First-principles data

| Compound | Space group | System | Method | Remark | Result |
|---|---|---|---|---|---|
| clean RuAl(110) | - | F atom (bonded to Al of the surface) of reacted SF4 (split into FS (on Ru), F (on Al) and 2 × F (on Al and Ru)), coverage 1.00 per nm² | r2SCAN on r2SCAN+rVV10 geometries | other products may be lower | Bader charge of F (ground state) -0.83 e; Bader charge of F (with the core hole, counting its charge) -0.11 e; adsorbate's gain of Bader electrons with the core hole (which overstates the charge transfer) 0.36 |
| fluorite calcium fluoride | - | Vac_{Ca}-Vac_{F} associate, charge -1, atom: F with 3 Ca at 2.24 to 2.25 Å, 2.6 Å from the defect | r²SCAN | - | Bader charge of F (ground state) -0.83 e; change in the Bader charge of F (from the perfect crystal) 0.02 e |
| amorphous InGaZnO4 with 6.9 OH per nm² | - | F atom (bonded to In of the surface; F-surface In 2.09 Å) of reacted ClF3 (split into ClF2O (with O from the slab, on In) and F (on In)), coverage 0.86 per nm² | r2SCAN on r2SCAN+rVV10 geometries | one small patch, and a learned potential made the glass; the surface is metastable, as it has a lower form; other products may be lower | Bader charge of F (ground state) -0.78 e; Bader charge of F (with the core hole, counting its charge) -0.02 e; adsorbate's gain of Bader electrons with the core hole (which overstates the charge transfer) 0.28 |
| pristine α-Al2O3(0001) | - | F atom (bonded to W; one of 4 alike) of intact adsorbed WF6, coverage 0.73 per nm² | r2SCAN on r2SCAN+rVV10 geometries | partly dissociated, with a bond stretched by over 18%; at best metastable, as a reacted form is lower; a bond of the surface opens; less sure, as electrons probably drifted into a level that the hole pulls down | Bader charge of F (with the core hole, counting its charge) 0.05 e; adsorbate's gain of Bader electrons with the core hole (which overstates the charge transfer) 0.25 |
| pristine iridium (111) substrate | - | F atom (in F3S; bonded to S; one of 3 alike) of reacted SF4 (split into F3S (on Ir) and F (on Ir)), coverage 0.98 per nm² | r2SCAN on r2SCAN+rVV10 geometries | other products may be lower | Bader charge of F (ground state) -0.65 e; Bader charge of F (with the core hole, counting its charge) 0.01 e; adsorbate's gain of Bader electrons with the core hole (which overstates the charge transfer) 0.72 |
| monoclinic gallium(III) oxide | - | C_{O}-F_{O} associate, charge +1, on the O site with 3 Ga at 1.84 to 1.94 Å, atom: F with 3 Ga at 1.91 to 2.26 Å, part of the defect | r²SCAN | - | Bader charge of F (ground state) -0.79 e |
| fully H-covered Si(111) (one terminal H per top Si) | - | F atom (in F2N; bonded to N; one of 2 alike) of reacted NF3 (split into F2N (on Si) and F (on Si)), coverage 0.87 per nm² | r2SCAN on r2SCAN+rVV10 geometries | other products may be lower; less sure, as electrons probably drifted into a level that the hole pulls down | Bader charge of F (with the core hole, counting its charge) 0.16 e; adsorbate's gain of Bader electrons with the core hole (which overstates the charge transfer) 0.33 |
| bare Ru(0001) | - | F atom (bonded to 3 Ru of the surface) of reacted SF4 (split into F3S (on Ru) and F (on Ru)), coverage 0.99 per nm² | r2SCAN on r2SCAN+rVV10 geometries | other products may be lower | Bader charge of F (ground state) -0.65 e; Bader charge of F (with the core hole, counting its charge) -0.05 e; adsorbate's gain of Bader electrons with the core hole (which overstates the charge transfer) 0.46 |
| β-Si3N4 (0001) facet functionalized with NH2 at 6.0/nm² and NH at 6.0/nm² | - | F atom (in F4H2MoN; bonded to Mo) of the adsorbed product of the step N-MoF5* + NH3 → N-MoF4(NH2)* + HF (earlier: MoF6 binds at N-H and loses F as HF), coverage 0.67 per nm² | r2SCAN on r2SCAN+rVV10 geometries | the product may have lower forms; less sure, as electrons probably drifted into a level that the hole pulls down | Bader charge of F (with the core hole, counting its charge) 0.03 e; adsorbate's gain of Bader electrons with the core hole (which overstates the charge transfer) 0.37 |
| pristine (-111) facet of m-HfO2 | - | F atom (bonded to C, and to Hf of the surface) of intact adsorbed CF4, coverage 0.76 per nm² | r2SCAN on r2SCAN+rVV10 geometries | - | Bader charge of F (ground state) -0.67 e; Bader charge of F (with the core hole, counting its charge) 0.05 e; adsorbate's gain of Bader electrons with the core hole (which overstates the charge transfer) 0.07 |
| 4H-SiC(0001) surface with one OH bonded to each topmost Si atom | - | F atom (bonded to Si of the surface; accepting an H bond from O) of reacted F2 (split into F (on Si) and HF (with H from the slab, with no bond to the surface)), coverage 1.02 per nm² | r2SCAN on r2SCAN+rVV10 geometries | an idealized termination; other products may be lower | Bader charge of F (ground state) -0.84 e; Bader charge of F (with the core hole, counting its charge) -0.04 e; adsorbate's gain of Bader electrons with the core hole (which overstates the charge transfer) 0.19 |
| dried amorphous SiO2, with strained, exposed Si and 1.4 free OH per nm² | - | F atom (in FN; bonded to N; accepting an H bond from O) of reacted NF3 (split into FNO (with O from the slab, with no bond to the surface) and 2 × F (on Si)), coverage 0.69 per nm² | r2SCAN on r2SCAN+rVV10 geometries | one small patch, and a learned potential made the glass; the surface is metastable, as it has a lower form; other products may be lower | Bader charge of F (ground state) -0.47 e |
| fluorinated m-ZrO2(-111) at a coverage of 18.0 F atoms nm⁻² | - | surface F atom (bonded to Zr; level with the surface's top heavy atom; one of 3 alike) | r2SCAN on r2SCAN+rVV10 geometries | the surface is metastable, as it has a lower form | Bader charge of F (ground state) -0.64 e; Bader charge of F (with the core hole, counting its charge) 0.05 e |
| Ag | Fm-3m | F trapped at a vacancy, F next to 12 Ag | r²SCAN | - | Bader charge of F -0.74 e; Bader volume of F 12.4 Å³ |
| bare Mo(110) | - | F atom (bonded to N; one of 3 alike) of intact adsorbed NF3, coverage 0.89 per nm² | r2SCAN on r2SCAN+rVV10 geometries | at best metastable, as a reacted form is lower | Bader charge of F (ground state) -0.30 e; Bader charge of F (with the core hole, counting its charge) 0.11 e; adsorbate's gain of Bader electrons with the core hole (which overstates the charge transfer) 0.86; range of the initial-state F 1s shifts over the like atoms (highest less lowest) 0.10 eV |
| TiN(111) with a mixed O/OH termination (O:OH = 2:1) filling all sites of the next N layer | - | F atom (bonded to Ti of the surface; accepting an H bond from O) of reacted NF3 (split into F2N (on Ti) and F (on Ti)), coverage 1.08 per nm² | r2SCAN on r2SCAN+rVV10 geometries | an idealized termination; other products may be lower | Bader charge of F (ground state) -0.65 e; Bader charge of F (with the core hole, counting its charge) 0.01 e; adsorbate's gain of Bader electrons with the core hole (which overstates the charge transfer) 0.42 |
| pristine rhodium (111) substrate | - | F atom (bonded to 3 Rh of the surface; one of 2 alike) of reacted XeF2 (split into Xe (on Rh) and 2 × F (on Rh)), coverage 1.01 per nm² | r2SCAN on r2SCAN+rVV10 geometries | other products may be lower | Bader charge of F (ground state) -0.65 e; Bader charge of F (with the core hole, counting its charge) -0.05 e; adsorbate's gain of Bader electrons with the core hole (which overstates the charge transfer) 0.44 |
| clean C54-TiSi2(001) | - | F atom (bonded to Si of the surface) of reacted NF3 (split into N (on Si and Ti), F (on Si) and 2 × F (on Ti)), coverage 0.64 per nm² | r2SCAN on r2SCAN+rVV10 geometries | the thin slab distorts; the surface is metastable, as it has a lower form; other products may be lower | Bader charge of F (ground state) -0.85 e; Bader charge of F (with the core hole, counting its charge) -0.06 e; adsorbate's gain of Bader electrons with the core hole (which overstates the charge transfer) 0.31 |
| wurtzite gallium nitride | P6_3mc | F_{i}-F_{i} associate, charge -2, atom: F with 5 Ga at 1.91 to 2.45 Å, 4 N at 2.42 to 2.46 Å and 1 F at 2.46 Å, part of the defect | r²SCAN | - | Bader charge of F (ground state) -0.84 e |
| (0001) face of AlN with three quarters of its outermost aluminum atoms bound to NH2 and the remainder to NH3 | - | F atom (in C5HF6O2, which has no bond to the surface; bonded to C; one of 6 alike) of reacted hexafluoroacetylacetone (enol) (split into C5HF6O2 (with no bond to the surface) and H (on N)), coverage 1.00 per nm² | r2SCAN on r2SCAN+rVV10 geometries | the slab has an unscreened polarization field; other products may be lower | Bader charge of F (ground state) -0.67 e; Bader charge of F (with the core hole, counting its charge) 0.07 e; adsorbate's gain of Bader electrons with the core hole (which overstates the charge transfer) 0.05; range of the initial-state F 1s shifts over the like atoms (highest less lowest) 0.18 eV |
| additional F atom in a-Ti37Al27C36 | - | in one cell, at the highest saddle of the easiest endless path, with nearby atoms Al 1.73, Ti 2.01, Al 2.54 Å away | r²SCAN | a learned potential made the glass | Bader charge of F -0.97 e; rough partial volume of F 14.8 Å³; largest displacement of a host atom (one of Al) 0.60 Å |
| TiAlN2 | I4_1/amd | F trapped at a vacancy of Al, F next to 1 Al and 2 Ti and 4 N, one Ti atom moved from its own site to a site of Al | r²SCAN | - | Bader charge of F -0.77 e; Bader volume of F 8.7 Å³ |
| adsorbate-free (111) surface of CoSi2 with Si/Co/Si as its top three atomic layers | - | F atom (in F4Mo; bonded to Mo; one of 3 alike) of reacted MoF6 (split into F4Mo (on Co and Si) and 2 × F (on Si)), coverage 0.91 per nm² | r2SCAN on r2SCAN+rVV10 geometries | other products may be lower | Bader charge of F (ground state) -0.58 e; Bader charge of F (with the core hole, counting its charge) 0.02 e; adsorbate's gain of Bader electrons with the core hole (which overstates the charge transfer) 0.80; range of the initial-state F 1s shifts over the like atoms (highest less lowest) 0.19 eV |